According to HSE, Se substituting for S (site 1 of 2) in Mg5MnS6 (C2/m) (16.7% Se) has a calculated largest E_g near the Fermi energy of 3.030 eV, a calculated HOMO-LUMO gap of 3.030 eV, a total spin moment per cell of 5 μB and a highest spin magnetic moment among all atomic sites of 4.565 μB. At the r²SCAN level, the (1 1 0) surface plane of cubic MoV (Fd-3m) (12.9 Å film) shows a work function φ of 4.69 eV. According to r2SCAN+rVV10, monoclinic Sb2TeSe2 (C2/m) (remark: doubtful: it includes the strain energy of another functional's geometry) has a formation energy referenced to the R-3m phases of Sb2Te3 and Sb2Se3 of -7.179 meV atom⁻¹. At the r²SCAN level, the (10-10) surface plane of hexagonal Al3NiIr2Y3 (P-62m) (12.0 Å film) shows a mean nearest-neighbor separation of 2.659 Å, a separation of the film's two opposite outermost atomic planes of 10.76 Å and a shortest interatomic distance of 2.542 Å.